[r2SCAN] amorphous InGaZnO4 generated with a cooling rate of 270 K/ps, O atom (bonded to 2 In and 1 Ga; 3.71 Å from the defect) at interstitial H (charge +1; as a hydroxyl; nearest metals Zn at 2.2 Å, Ga at 2.4 Å, Zn at 2.6 Å, Zn at 2.7 Å and In at 2.7 Å) (remark: not checked against measurements; a learned potential made the glass; without the cell's charged background, about 0.2 eV higher per unit of positive charge; with the core hole its sign may differ): initial-state O 1s binding-energy shift (relative to its element's mean in the defect-free film) = 0.45 eV, initial-state O 1s binding-energy shift (relative to the same atom without the defect) = 0.15 eV